Task: estimate the HSE06 on r²SCAN geometries result for an O atom (bonded to 1 In and 2 Zn at 1.84 to 2.11 Å) in amorphous InGaZnO4 of low density (5.53 g/cm³) (defect-free, quenched sample 3) (remark: such values missed their lab check; a learned potential made the glass).
Answer: ¹⁷O C_Q 4.44 MHz